First-principles data

## DyFe2B6 (Immm)
r2SCAN meta-GGA results
remark: 4f moments left out
largest site-resolved magnetic moment: 1.51 Bohr magnetons
volume magnetization μ$_{0M}$: 0.00 T
abs((N_↑ − N_↓)/(N_↑ + N_↓)) at E$_{F}$: 0.00 %
lowest energy among non-FM spin configurations, referenced to FM: -35 meV per magnetic atom

## La$_{5}$Ni$_{4}$C$_{4}$ (I-4m2, #119)
r2SCAN meta-GGA results
largest site-resolved magnetic moment: 0.12 Bohr magnetons
volume magnetization μ$_{0M}$: 0.00 T
abs((N_↑ − N_↓)/(N_↑ + N_↓)) at E$_{F}$: 0.00 %
lowest energy among non-FM spin configurations, referenced to FM: -14 meV per magnetic atom

## Na$_{2}$NiHfO$_{4}$ (C2/c, #15)
r2SCAN+U results
largest site-resolved magnetic moment: 1.69 Bohr magnetons
volume magnetization μ$_{0M}$: 0.00 T
lowest energy among non-FM spin configurations, referenced to FM: -1 meV per magnetic atom

## Be$_{4}$Al$_{7}$CrO$_{16}$ (Pm, #6)
r2SCAN+U results
largest site-resolved magnetic moment: 2.43 Bohr magnetons
volume magnetization μ$_{0M}$: 0.00 T
lowest energy among non-FM spin configurations, referenced to FM: -1 meV per magnetic atom

## Mn$_{2}$AsTe (P-6m2, #187)
r2SCAN meta-GGA results
largest site-resolved magnetic moment: 4.04 Bohr magnetons
volume magnetization μ$_{0M}$: 0.00 T
abs((N_↑ − N_↓)/(N_↑ + N_↓)) at E$_{F}$: 0.00 %
lowest energy among non-FM spin configurations, referenced to FM: -20 meV per magnetic atom

## HgNiO$_{2}$ (R-3m, #166)
r2SCAN+U results
largest site-resolved magnetic moment: 1.69 Bohr magnetons
volume magnetization μ$_{0M}$: 0.00 T
lowest energy among non-FM spin configurations, referenced to FM: -14 meV per magnetic atom

## Nb2Co3Sn2 (R3m)
r2SCAN meta-GGA results
largest site-resolved magnetic moment: 1.50 Bohr magnetons
volume magnetization μ$_{0M}$: 0.32 T
abs((N_↑ − N_↓)/(N_↑ + N_↓)) at E$_{F}$: 97 %
lowest energy among non-FM spin configurations, referenced to FM: 12 meV per magnetic atom

## orthorhombic SrCuO$_{2}$
r2SCANh results
largest site-resolved magnetic moment: 0.62 Bohr magnetons
volume magnetization μ$_{0M}$: 0.00 T

## HfMn (Pm-3m)
r2SCAN meta-GGA results
largest site-resolved magnetic moment: 3.29 Bohr magnetons
volume magnetization μ$_{0M}$: 0.78 T
abs((N_↑ − N_↓)/(N_↑ + N_↓)) at E$_{F}$: 59 %
lowest energy among non-FM spin configurations, referenced to FM: 4 meV per magnetic atom

## KNiO$_{2}$ (I-42d, #122)
r2SCAN+U results
largest site-resolved magnetic moment: 1.81 Bohr magnetons
volume magnetization μ$_{0M}$: 0.00 T
lowest energy among non-FM spin configurations, referenced to FM: -175 meV per magnetic atom

## La3Pb (Pm-3m)
r2SCAN+rVV10 results
remark: the magnetic order is undecided
largest site-resolved magnetic moment: 0.19 Bohr magnetons
volume magnetization μ$_{0M}$: 0.08 T
abs((N_↑ − N_↓)/(N_↑ + N_↓)) at E$_{F}$: 11 %
lowest energy among non-FM spin configurations, referenced to FM: 1.3 meV per magnetic atom

## Lu$_{2}$CrTaO$_{7}$ (P4$_{1}$22, #91)
r2SCAN+U results
remark: the magnetic order is undecided
largest site-resolved magnetic moment: 2.43 Bohr magnetons
volume magnetization μ$_{0M}$: 0.27 T
lowest energy among non-FM spin configurations, referenced to FM: -1 meV per magnetic atom

## NiTaN2 (C2/m)
r2SCAN meta-GGA results
remark: the magnetic order is undecided
largest site-resolved magnetic moment: 0.89 Bohr magnetons
volume magnetization μ$_{0M}$: 0.00 T
abs((N_↑ − N_↓)/(N_↑ + N_↓)) at E$_{F}$: 0.00 %
lowest energy among non-FM spin configurations, referenced to FM: -1 meV per magnetic atom

## Li$_{4}$ReO$_{5}$ (I4/m, #87)
r2SCAN meta-GGA results
largest site-resolved magnetic moment: 0.41 Bohr magnetons
volume magnetization μ$_{0M}$: 0.00 T
abs((N_↑ − N_↓)/(N_↑ + N_↓)) at E$_{F}$: 0.00 %
lowest energy among non-FM spin configurations, referenced to FM: -7 meV per magnetic atom

## ZrNb$_{2}$Te$_{6}$ (P-31m, #162)
r2SCAN+D4 results
remark: the magnetic order is undecided
largest site-resolved magnetic moment: 0.41 Bohr magnetons
volume magnetization μ$_{0M}$: 0.00 T
abs((N_↑ − N_↓)/(N_↑ + N_↓)) at E$_{F}$: 0.00 %
lowest energy among non-FM spin configurations, referenced to FM: -4 meV per magnetic atom

## Mn3Ir (P63/mmc)
r2SCAN meta-GGA results
largest site-resolved magnetic moment: 3.75 Bohr magnetons
volume magnetization μ$_{0M}$: 0.83 T
abs((N_↑ − N_↓)/(N_↑ + N_↓)) at E$_{F}$: 33 %
lowest energy among non-FM spin configurations, referenced to FM: -333 meV per magnetic atom
lab value: Mn3Ir (L12 (AuCu3 type), Pm-3m): ordered moment = 2.6 μB (for Mn)